## near-surface diffusion of atomic C into the Ta(110) slab, 1.6 C/nm², most stable site at depth ≤ 2.15 Å → most stable site at 2.15–4.3 Å depth
rev-vdW-DF2 + harmonic transition-state theory results
log10 of the rate coefficient in 1/s at 200 °C: -6.6
log10 of the rate coefficient in 1/s at 300 °C: -3.1
log10 of the rate coefficient in 1/s at 400 °C: -0.7

## vitreous Si<sub>2</sub>N<sub>2</sub>O, reaction Si-O + H2O → Si-OH + H-O of one molecule with one Si-O bond, for one 1.63 Å Si–O bond selected for low transition-state energy, attacked Si coordinated by 3 O and 1 N, leaving O by 2 Si, Si–O–Si angle 122°
transition-state theory on r2SCAN+rVV10 results
remark: not checked against measurements; a learned potential made the glass; may be several orders of magnitude too high; the attacked bond doesn't fully break; no tunnelling or back reaction
log₁₀ k (k in s⁻¹, from the reactant complex, 25 °C): 2.4
log10 of the number of reactions per bond per second at 25 °C when equilibrated with the gas at 1 bar: 2.4

## near-surface diffusion of atomic N into the Rh(111) slab, N_ads → N_sub for the weakest-bound of 3 adatoms per cell (5.3 atoms nm⁻²), minimum-energy sites, subsurface site taken within the first 2.15 Å, coadsorbates staying on the surface
r2SCAN+rVV10 + harmonic transition-state theory on rescaled rev-vdW-DF2 geometries and vibrations results
remark: not checked against measurements; the slab may have a lower magnetic state
log10 of the rate coefficient in 1/s at 200 °C: -8.3
log10 of the rate coefficient in 1/s at 300 °C: -4.6
log10 of the rate coefficient in 1/s at 400 °C: -2.0

## the gas-phase reaction Al(CH3CH(CH2)CH3)2F → AlH(CH3CH(CH2)CH3)F + CH3C(CH2)CH3
transition-state theory on ωB97M-V//PBE0-D3(BJ) with Lindemann falloff results
remark: this method missed its lab check on main-group rates
log10 of the rate coefficient in s⁻¹ at 300 °C with N<sub>2</sub> as bath gas at 100 Pa: 1.8

## Si<sub>28</sub>B<sub>24</sub>N<sub>54</sub>C<sub>8</sub>H<sub>10</sub> model of amorphous SiBCN with 8 at.% hydrogen, reaction Si-N + HF → Si-F + H-N of one molecule with one Si-N bond, representative scissile bond of 1.78 Å, attacked Si center 4-fold coordinated by N, departing N 3-fold by Si, angled 111° and 122° from that bond
transition-state theory on r2SCAN+rVV10 results
remark: not checked against measurements; the glass is a bond-switching model; this glass's gap and easiest reactions may be those of defects; no tunnelling or back reaction
log₁₀ k (k in s⁻¹, from the reactant complex, 400 °C): 2.7
log10 of the number of reactions per bond per second at 400 °C when equilibrated with the gas at 1 bar: -1.0
log₁₀ k (k in s⁻¹, from the reactant complex, 900 °C): 7.0
log10 of the number of reactions per bond per second at 900 °C when equilibrated with the gas at 1 bar: 1.7

## inward hydrogen diffusion at RuAl(100) (Al-terminated), H coverage 1.4 atoms/nm², from the most stable subsurface site up to 2.15 Å deep to the most stable site at 2.15–4.3 Å depth, tunneling neglected
r2SCAN+rVV10 + harmonic transition-state theory on rescaled rev-vdW-DF2 geometries and vibrations results
remark: not checked against measurements; has an imaginary mode, so a lower structure may lie near
log10 of the rate coefficient in 1/s at 200 °C: 9.2
log10 of the rate coefficient in 1/s at 300 °C: 9.5
log10 of the rate coefficient in 1/s at 400 °C: 9.7

## gas-phase reaction Zn(C2H5)(acac) → ZnH(acac) + C2H4, acac: acetylacetonate
transition-state theory on CCSD(T)//PBE0-D3(BJ) with Lindemann falloff results
remark: the same calculation in ωB97M-V missed its lab check on main-group rates
log10 of the rate coefficient in s⁻¹ at 300 °C with N<sub>2</sub> as bath gas at 100 Pa: -5.7

## the gas-phase reaction OCHNCO → NHCO + CO
transition-state theory on PBE0-D3(BJ) with Lindemann falloff results
remark: the same calculation in ωB97M-V missed its lab check on main-group rates
log10 of the rate coefficient in s⁻¹ at 300 °C with N<sub>2</sub> as bath gas at 100 Pa: -7.7

## the gas-phase reaction CH3NC(CH3)NCH2 → CH3NCCH2 + CH2NH
transition-state theory on r2SCAN-D4//PBE0-D3(BJ) with Lindemann falloff results
remark: the same calculation in ωB97M-V missed its lab check on main-group rates
log10 of the rate coefficient in s⁻¹ at 300 °C with N<sub>2</sub> as bath gas at 100 Pa: -11.5

## amorphous Si<sub>46</sub>N<sub>32</sub>C<sub>26</sub>H<sub>28</sub> (SiCN:H, [H] = 21 at.%), reaction Si-H + H2O → Si-OH + H2 of one molecule with one Si-H bond, one site selected for low TS energy, d(Si–H) = 1.49 Å, attacked Si with 1 H, 1 N and 2 C neighbors, leaving H with 1 Si
transition-state theory on r2SCAN+rVV10 results
remark: not checked against measurements; the glass is a bond-switching model; other bonds change too; this glass's gap and easiest reactions may be those of defects; may be several orders of magnitude too high; no tunnelling or back reaction
log₁₀ k (k in s⁻¹, from the reactant complex, 25 °C): -17.1
log10 of the number of reactions per bond per second at 25 °C when equilibrated with the gas at 1 bar: -17.1

## out-diffusion of B at the tetragonal MoSi<sub>2</sub>(112) surface with Si termination, 1.2 × 10¹⁴ B atoms/cm², migration from the most favorable site 2.15–4.3 Å deep to the most favorable one no deeper than 2.15 Å
rev-vdW-DF2 + harmonic transition-state theory results
remark: not checked against measurements; a lower route may have been missed
log10 of the rate coefficient in 1/s at 200 °C: -0.2
log10 of the rate coefficient in 1/s at 300 °C: 2.1
log10 of the rate coefficient in 1/s at 400 °C: 3.7

## gas-phase reaction HCOOH → CO2 + H2
transition-state theory on CCSD(T)//PBE0-D3(BJ) with Lindemann falloff results
remark: the same calculation in ωB97M-V missed its lab check on main-group rates
log10 of the rate coefficient in s⁻¹ at 300 °C with N<sub>2</sub> as bath gas at 100 Pa: -14.2